First-principles data

An In atom (bonded to 5 O; 3.91 Å from the defect) at an O vacancy (charge +2; the missing O was bonded to 3 In; nearest metals In at 2.4 Å, In at 2.6 Å, In at 2.8 Å, In at 3.8 Å and In at 3.9 Å) in a-In$_2$O$_3$ was studied in LAK on r2SCAN geometries (remark: such values missed their lab check, which had only other elements; a learned potential made the glass), where its C_Q(¹¹⁵In) equals 237 MHz.
An In atom (bonded to 4 O; to 5 O without the defect; 2.50 Å from the defect) at an O vacancy (charge +2; the missing O was bonded to 2 In and 1 Ga; nearest metals In at 2.1 Å, In at 2.5 Å, Ga at 2.6 Å, Ga at 3.2 Å and Zn at 3.6 Å) in amorphous InGaZnO4 of low density (5.53 g/cm³) was studied in HSE06 on r2SCAN geometries (remark: such values missed their lab check, which had only other elements; a learned potential made the glass; includes a lasting rearrangement of the glass), where its C_Q(¹¹⁵In) equals 329 MHz.
Within LAK on r2SCAN geometries, an In atom (bonded to 5 O at 2.08 to 2.24 Å) in amorphous phase of In-Ga-Zn-O with 5:1:6 cation stoichiometry (no defects, quench #1) (remark: such values missed their lab check, which had only other elements; a learned potential made the glass) is found to have a C_Q(¹¹⁵In) of -158 MHz.
Within DFT-r2SCAN, an In atom (neighbours O at 2.09, 2.14, 2.17, 2.20 and 2.39 Å; nearest metal Ga at 3.08 Å; 3.12 Å from the defect) at interstitial H (charge +1; as a hydroxyl; nearest metals Ga at 2.5 Å, Ga at 2.5 Å, In at 2.6 Å, Ga at 2.7 Å and In at 3.1 Å) in amorphous phase of In-Ga-Zn-O with 2:2:1 cation stoichiometry (remark: such values missed their lab check, which had only other elements; a learned potential made the glass) is found to have a C_Q(¹¹⁵In) of 270 MHz and a η$_Q$ of 0.55.
An In atom (bonded to 5 O at 2.06 to 2.21 Å) (the higher in coupling of 2 such) in amorphous In-Zn-O with In:Zn = 1:1 (no defects, quench #2) was studied in DFT-r2SCAN (remark: such values missed their lab check, which had only other elements; a learned potential made the glass), where its C_Q(¹¹⁵In) equals 256 MHz and its η$_Q$ equals 0.48.
Within LAK on r2SCAN geometries, an In atom (neighbours O at 2.11, 2.12, 2.15 and 2.19 Å; H at 1.80 Å; nearest metal Zn at 3.00 Å; 1.8 Å from the defect) at interstitial H (charge -1; as H on metal; nearest metals In at 1.8 Å, Zn at 2.0 Å, In at 2.8 Å, Ga at 2.9 Å and Zn at 3.2 Å) in amorphous phase of In-Ga-Zn-O with 1:3:2 cation stoichiometry (remark: such values missed their lab check, which had only other elements; a learned potential made the glass; usually not the lowest form at this charge) is found to have a C_Q(¹¹⁵In) of -79 MHz and a η$_Q$ of 0.80.
An In atom (with a share of the trapped electrons; neighbours O at 2.15, 2.18, 2.21, 2.22 and 2.25 Å; nearest metal In at 2.89 Å; 2.55 Å from the defect) at interstitial H (charge -1; as a hydroxyl; nearest metals Zn at 2.3 Å, Zn at 2.5 Å, In at 2.5 Å, In at 2.8 Å and Ga at 3.0 Å) in amorphous In-Ga-Zn oxide (In:Ga:Zn = 3:1:1) was studied in HSE06 on r2SCAN geometries (remark: such values missed their lab check, which had only other elements; a learned potential made the glass; metals trap two of the electrons, and in HSE06 such forms are almost never as stable as charge +1; includes a lasting rearrangement of the glass), where its C_Q(¹¹⁵In) equals 142 MHz and its η$_Q$ equals 0.73.
Within LAK on r2SCAN geometries, an In atom (bonded to 4 O and 1 H; to 4 O without the defect; 2.18 Å from the defect) at interstitial H (charge -1; as H on metal; nearest metals In at 1.8 Å, In at 2.2 Å, Zn at 2.4 Å, In at 2.5 Å and In at 3.1 Å) in amorphous phase of In-Ga-Zn-O with 4:2:3 cation stoichiometry (remark: such values missed their lab check, which had only other elements; a learned potential made the glass; usually not the lowest form at this charge) is found to have a C_Q(¹¹⁵In) of 140 MHz.
Within HSE06 on r2SCAN geometries, an In atom (bonded to 5 O; 3.50 Å from the defect) at an O vacancy (charge +2; the missing O was bonded to 3 In; nearest metals In at 2.1 Å, In at 2.6 Å, In at 3.4 Å, In at 3.5 Å and In at 3.5 Å) in amorphous In-Zn-O with In:Zn = 2:1 (remark: such values missed their lab check, which had only other elements; a learned potential made the glass) is found to have a C_Q(¹¹⁵In) of -219 MHz.
An In atom (with a share of the trapped electrons; neighbours O at 2.08, 2.12, 2.27 and 2.29 Å; nearest metal In at 3.04 Å; 1.71 Å from the defect) at an O vacancy (charge 0; the missing O was bonded to 3 In; nearest metals In at 1.7 Å, In at 2.0 Å, In at 2.1 Å, In at 3.7 Å and In at 3.7 Å) in amorphous In-Ga-O with In:Ga = 3:1 was studied in DFT-r2SCAN (remark: such values missed their lab check, which had only other elements; a learned potential made the glass; the structure isn't a minimum in HSE06; it may ionize in a larger cell), where its C_Q(¹¹⁵In) equals 284 MHz and its η$_Q$ equals 0.78.
Within r2SCAN with semicore states, an In atom (bonded to 4 O at 2.01 to 2.13 Å) in amorphous In-Zn-O with In:Zn = 5:1 (no defects, quench #1) (remark: such values missed their lab check, which had only other elements; a learned potential made the glass) is found to have a C_Q(¹¹⁵In) of 343 MHz.
An In atom (bonded to 5 O; to 6 O without the defect; 2.45 Å from the defect) at an O vacancy (charge 0; the missing O was bonded to 1 In and 2 Ga; nearest metals Ga at 2.0 Å, In at 2.1 Å, Ga at 2.3 Å, In at 2.4 Å and In at 3.2 Å) in amorphous In-Ga oxide (In:Ga = 2:1) was studied in HSE06 on r2SCAN geometries (remark: such values missed their lab check, which had only other elements; a learned potential made the glass), where its C_Q(¹¹⁵In) equals -232 MHz.
An In atom (bonded to 5 O; 2.60 Å from the defect) at an O vacancy holding two H (charge +2; as one H on metal and a hydroxyl; the missing O was bonded to 3 In and 1 Zn; nearest metals Zn at 1.9 Å, In at 2.1 Å, In at 2.2 Å, In at 2.4 Å and In at 3.6 Å) in amorphous In-Ga-Zn oxide (In:Ga:Zn = 4:1:1) was studied in DFT-r2SCAN (remark: such values missed their lab check, which had only other elements; a learned potential made the glass), where its C_Q(¹¹⁵In) equals -206 MHz and its η$_Q$ equals 0.86.
An In atom (bonded to 5 O at 2.07 to 2.28 Å) in amorphous In-Ga-Zn oxide (In:Ga:Zn = 10:1:1) (defect-free, quenched sample 2) was studied in LAK on r2SCAN geometries (remark: such values missed their lab check, which had only other elements; a learned potential made the glass), where its C_Q(¹¹⁵In) equals 130 MHz.
An In atom (bonded to 6 O at 2.06 to 2.33 Å) in amorphous phase of In-Ga-Zn-O with 3:1:2 cation stoichiometry (no defects, quench #1) was studied in r2SCAN with semicore states (remark: such values missed their lab check, which had only other elements; a learned potential made the glass), where its C_Q(¹¹⁵In) equals 197 MHz.
Within DFT-r2SCAN, an In atom (bonded to 5 O; 3.93 Å from the defect) at interstitial H (charge -1; as H on metal; nearest metals Zn at 1.6 Å, In at 1.9 Å, Zn at 2.7 Å, Zn at 2.8 Å and Zn at 2.8 Å) in amorphous In-Zn-O with In:Zn = 1:2 (remark: such values missed their lab check, which had only other elements; a learned potential made the glass; the structure isn't a minimum in HSE06; usually not the lowest form at this charge; the sign means little, as η is near 1) is found to have a C_Q(¹¹⁵In) of -140 MHz and a η$_Q$ of 0.91.